r2SCAN+rVV10 gives a shorted Ga₀.₆₇Sc₀.₃₃N thin-film capacitor (wurtzite structure, (0001) orientation) with TiB₂(0001) electrodes terminated by titanium (8 cation planes thick, ordered alloy with zigzag chains of the rarer cation, AlB2-type TiB2 strained to fit the film, single domain, at the interface that the polarization points away from) (remark: not checked against measurements; the electrode is strained by up to 5.3%; an interface reacted) a N(film)–Ti(electrode) contacts per unit interface area of 31.7 per nm², a minimum distance between N in the film and Ti in the electrode of 2.04 Å, a ⟨d⟩ of N(film)–Ti(electrode) contacts of 2.12 Å, a Ga(film)–Ti(electrode) contacts per unit interface area of 14.1 per nm², a minimum distance between Ga in the film and Ti in the electrode of 2.51 Å and a ⟨d⟩ of Ga(film)–Ti(electrode) contacts of 2.78 Å.